{"formula": "F4H10Ni12O16Zn", "sg": "C2/m", "xc": "a learned potential, on slabs that it relaxed and DFT didn't", "Wulff-averaged surface energy from slabs optimized by a machine learning interatomic potential without DFT relaxation [J/m²]": 0.58, "relative area of the predominant {hkl} family on the equilibrium crystal shape (ECS), from MLIP-optimized slabs without DFT reoptimization [%]": 27, "flatness of the equilibrium crystal shape from slabs relaxed with a machine-learning potential rather than DFT": 1.33, "elongation of the Wulff construction from slabs optimized with a machine learning interatomic potential but not with DFT": 1.81, "Wulff shape sphericity (MLIP-relaxed slabs, no DFT relaxation)": 0.84}
{"formula": "N17O4Zr18", "sg": "C2/m", "xc": "DFT-r2SCAN", "net magnetization [μB/atom]": 0.0}